Simulation summary

According to PBEsol, In3Al2P5 (R3m) (+2.4% uniaxial strain along [0001]) has a lattice parameter a of 4.018 Å, a c of 50.75 Å, a calculated density of 3.885 g/cm³, a ⟨dNN⟩ of 2.459 Å, a shortest Al–neighbor distance in the first coordination shell of 2.383 Å and a first-shell Al bond distance (max.) of 2.440 Å.
At the r²SCAN level, Ruddlesden-Popper ZrSr2O4 (#139) (-4.5% biaxial strain in the (001) plane) shows a lattice parameter a of 3.937 Å, a c of 13.16 Å, a calculated density of 5.378 g/cm³, a ⟨dNN⟩ of 2.159 Å, a shortest Zr–neighbor distance in the first coordination shell of 1.969 Å and a first-shell Zr bond distance (max.) of 2.162 Å.
At the LDA level, AlInSc2O6 (#187) (at 16 GPa) shows a lattice parameter a of 3.293 Å, a c of 11.28 Å, a calculated density of 5.138 g/cm³ and a ⟨dNN⟩ of 1.936 Å.
According to r²SCAN, WZrK2O6 (#123) (at 3 GPa) has a lattice parameter a of 4.013 Å, a c of 8.129 Å, a calculated density of 5.697 g/cm³, a ⟨dNN⟩ of 2.122 Å, a shortest K–neighbor distance in the first coordination shell of 2.805 Å and a first-shell K bond distance (max.) of 2.907 Å.
According to PBEsol, MgCdZn2O4 (P3m1) (+0.75% uniaxial strain along [11-20]) has a lattice parameter a of 3.314 Å, a c of 10.79 Å, a calculated density of 5.332 g/cm³, a ⟨dNN⟩ of 1.992 Å, a shortest O–neighbor distance in the first coordination shell of 1.952 Å and a first-shell O bond distance (max.) of 2.217 Å.
According to PBE+D3(BJ), MoWSSe3 (#156) (-3% biaxial strain in the (0001) plane) has a lattice parameter a of 3.149 Å, a c of 25.50 Å, a calculated density of 8.322 g/cm³, a ⟨dNN⟩ of 2.473 Å, a shortest Mo–neighbor distance in the first coordination shell of 2.391 Å and a first-shell Mo bond distance (max.) of 2.513 Å.
At the PBEsol level, a two-dimensional crystal of MoTe2 shows a lattice parameter a of 3.491 Å, a ⟨dNN⟩ of 2.706 Å and a vertical distance between the top and bottom atoms of 3.611 Å.
According to PBEsol, Na2Mg2CS (P4mm) (+0.75% biaxial strain in the (001) plane) has a lattice parameter a of 4.113 Å, a c of 6.436 Å, a calculated density of 2.115 g/cm³, a ⟨dNN⟩ of 2.446 Å, a shortest Na–neighbor distance in the first coordination shell of 2.646 Å and a first-shell Na bond distance (max.) of 3.237 Å.
At the r²SCAN level, ZnIn2SnO6 (P-6m2) (at 10 GPa) shows a lattice parameter a of 3.476 Å, a c of 11.54 Å, a calculated density of 7.009 g/cm³, a ⟨dNN⟩ of 2.005 Å, a shortest Zn–neighbor distance in the first coordination shell of 2.007 Å and a first-shell Zn bond distance (max.) of 2.008 Å.
At the LDA level, diamond-cubic Sn (+1% biaxial strain in the (111) plane) shows a lattice parameter a of 6.505 Å, a calculated density of 5.731 g/cm³, a ⟨dNN⟩ of 2.809 Å, a shortest Sn–neighbor distance in the first coordination shell of 2.809 Å, a first-shell Sn bond distance (max.) of 2.819 Å and an out-of-plane strain normal to (111) of -0.706 %. In the lab, unstrained Sn (gray tin, Fd-3m) shows a density of 5.75 g/cm³. In the lab, unstrained Sn (α, Fd-3m) shows a = 6.489 Å.
According to PBE, SnMn6Ge (#123) (remark: not the ground state) has a lattice parameter a of 5.440 Å, a c of 3.582 Å, a calculated density of 8.160 g/cm³ and a ⟨dNN⟩ of 2.597 Å.
At the PBEsol level, PdPt3GeSi3 (#6) (+4.5% biaxial strain in the (100) plane) shows a lattice parameter a of 5.389 Å, a unit-cell parameter b of 3.771 Å, a c of 6.256 Å, a calculated density of 11.08 g/cm³, a ⟨dNN⟩ of 2.442 Å and a shortest Pd–neighbor distance in the first coordination shell of 2.431 Å.
According to r²SCAN, CaH2GeO4 (#122) (at 3 GPa) has a lattice parameter a of 7.032 Å, a c of 6.426 Å, a calculated density of 3.736 g/cm³, a ⟨dNN⟩ of 1.422 Å and a relative volume variation of -2.818 %.
At the r²SCAN level, Nb3HfO8 (#71) shows a lattice parameter a of 6.056 Å, a unit-cell parameter b of 6.815 Å, a c of 6.966 Å, a calculated density of 6.761 g/cm³, a ⟨dNN⟩ of 2.022 Å and a shortest O–neighbor distance in the first coordination shell of 1.958 Å.
At the PBE+D3(BJ) level, TiBi2HgO6 (#99) (at 6 GPa) shows a lattice parameter a of 5.242 Å, a c of 5.158 Å, a calculated density of 8.932 g/cm³, a ⟨dNN⟩ of 1.993 Å, a shortest O–neighbor distance in the first coordination shell of 1.793 Å and a first-shell O bond distance (max.) of 2.043 Å.
At the PBEsol level, AlSi2O6 (C222) shows a lattice parameter a of 5.097 Å, a unit-cell parameter b of 9.193 Å, a c of 5.797 Å, a calculated density of 2.190 g/cm³, a ⟨dNN⟩ of 1.626 Å and a shortest O–neighbor distance in the first coordination shell of 1.607 Å.